We ran LDA on Heusler MnCo$_{2}$Ge and found that its total magnetic moment per atom is 1.25 μB/atom. Measurements on it find a saturation moment per atom of 1.27 μB (low temperature compared to Tc, SQUID magnetometry). We ran AM05 on rhombohedral RhF$_{3}$ in #167 and found that its calculated electronic band gap is 0.79 eV. When triclinic HfTiTa$_{8}$Mo$_{2}$ in #2 is calculated with HSE06, the formation energy per atom is -0.01 eV/atom. We ran r2SCAN+D3(BJ) on B8As7P in P3m1 (remark: doubtful: it includes the strain energy of another functional's geometry) and found that its enthalpy of mixing ΔH$_{mix}$ from the P63mc end members BP and BAs is 5.080 meV/atom.